compound, space group, system, method, remark, result
the gas-phase oxidative addition Co(CO)2(NO) + Si2H6 → Co(SiH3)2(CO)2(NO), -, -, ωB97M-V//ωB97X-D3(BJ), spin-contaminated, Eckart tunneling factor at the highest transition state (100 °C) 1; Eckart tunneling factor at the highest transition state (200 °C) 1; Eckart tunneling factor at the highest transition state (300 °C) 1; Eckart tunneling factor at the highest transition state (400 °C) 1
elementary step COH* → OH* + C* over Rh(111) in the presence of 6.0 preadsorbed O* per nm², -, 1.01 nm² cell, rev-vdW-DF2, not checked against measurements, reaction energy (each species adsorbed separately) 1.13 eV
"Ge(111), with one H on each top Ge atom", -, "etch step (*Ge)3GeH + HF(g) + HF(g) → (*Ge)3GeF + HF(g) + H2(g) (HF replacing H, with a second HF as the proton's relay), 1.25 nm² cell", r²SCAN+rVV10, "its k-points omit Γ, so the gap may be too wide", "lowest unoccupied level of the slab (after the step, with any gaseous product gone, relative to vacuum) -3.51 eV"
bare Mo(110) versus amorphous Si3N4 with 4.3 NH2 and 4.3 NH per nm², -, "initial uptake of MoCl5 after the inhibitor methanesulfonic acid (100 Pa; a full layer wherever it stays), precursor at 10 Pa", transition-state theory on rev-vdW-DF2//r²SCAN+rVV10 (no better than guessing on published processes), "this method missed its lab check on sticking probabilities; first steps on ideal surfaces, not a film's selectivity; one patch of a glass that a learned potential made; the limits are for a further step that takes 1 s or no time; the slab has a lower form; this approach missed its lab check on selectivity; uptake on Mo(110) is rough; uptake on Si3N4 is rough", lower limit of log10 of the uptake rate on Mo(110) over that on Si3N4 (250 °C) 0.9; lower limit of log10 of the uptake rate on Mo(110) over that on Si3N4 (400 °C) -2.1; lower limit of log10 of the uptake rate on Mo(110) over that on Si3N4 (550 °C) -3.9; upper limit of log10 of the uptake rate on Mo(110) over that on Si3N4 (250 °C) 12.7; upper limit of log10 of the uptake rate on Mo(110) over that on Si3N4 (400 °C) 10.1; upper limit of log10 of the uptake rate on Mo(110) over that on Si3N4 (550 °C) 8.5
bare (100) surface of MgO, -, "etch step Br2(g) → Br (on 1 Mg) + Br (on 1 O) (Br2 breaking its Br-Br bond), 1.41 nm² cell", transition-state theory on RPBE//r²SCAN+rVV10, not checked against measurements, "log10 of the rate of crossing the barrier in s⁻¹ (from the gas at 1 Torr, per free site, 250 °C) -6.6; log10 of the rate of crossing the barrier in s⁻¹ (from the gas at 1 Torr, per free site, 600 °C) -2.9; log10 of the rate constant of crossing the barrier in s⁻¹ (from the adsorbed state, 25 °C) -8.9; log10 of the rate constant of crossing the barrier in s⁻¹ (from the adsorbed state, 250 °C) 0.4; log10 of the rate constant of crossing the barrier in s⁻¹ (from the adsorbed state, 600 °C) 5.4"
adsorbed SiHF on Ir(111), -, -, rev-vdW-DF2, -, net Bader charge on the adsorbate 0.80 e; work function change on adsorption (one adsorbate per 1.03 nm²) 0.08 eV; highest harmonic wavenumber of the adsorbate 2118 cm-1
amorphous indium zinc oxide with an atomic In:Zn ratio of 1:3, -, "Zn atom (bonded to 4 O; 4.00 Å from the defect) at an O vacancy (charge 0; the missing O was bonded to 1 In and 3 Zn; nearest metals Zn at 1.4 Å, Zn at 1.8 Å, In at 2.0 Å, Zn at 2.5 Å and Zn at 3.1 Å)", HSE06 on r²SCAN geometries, such values missed their lab check; a learned potential made the glass; the structure isn't a minimum in HSE06, quadrupole coupling C_Q of ⁶⁷Zn -13.0 MHz
OH⁻ formation from WF3(OH) by gas-phase DEA with loss of neutral WF3, -, -, ωB97M-V//ωB97X-D3(BJ), not checked against measurements; a ground state's spin is unsure, thermochemical threshold energy at 0 K 2.92 eV
melt-quenched amorphous InGaZnO4 (quench rate 3 K/ps), -, "O atom (bonded to 1 Ga and 2 Zn; 3.02 Å from the defect) at an O vacancy holding one H (charge +1; as H on metal; the missing O was bonded to 3 Ga; nearest metals Ga at 1.6 Å, Ga at 2.1 Å, Ga at 2.7 Å, Ga at 2.8 Å and In at 3.3 Å)", HSE06 on r²SCAN geometries, such values missed their lab check; a learned potential made the glass; includes a lasting rearrangement of the glass, quadrupole coupling C_Q of ¹⁷O 3.31 MHz
bilayer of WSSe (Se-W-S from the bottom) on MoSe2 midway between AbA BaB and AbA CbC stacking, -, "sites lettered from the bottom, anions in capitals, strained to a common lattice", rev-vdW-DF2 in Quantum ESPRESSO on VASP's geometries, not checked against measurements; sensitive to the choice of valence shells, energy relative to AbA BaB stacking 22.49 meV per unit cell
Si (silicon), Fd-3m, "N_Si at the ESF on the (111) plane, charge +1, relative to its site in the bulk", HSE06 on r²SCAN geometries (VASP), not checked against measurements, "site energy (1.2 Å from the fault's middle, in cubic stacking) 0.033 eV; site energy (2.0 Å from the fault's middle, in hexagonal stacking) 0.015 eV; site energy (5.1 Å from the fault's middle, in cubic stacking) -0.001 eV"
Mo (molybdenum), Im-3m, "H interstitial defect, 108-site supercell", r²SCAN, -, highest principal value of the elastic dipole tensor 5.4 eV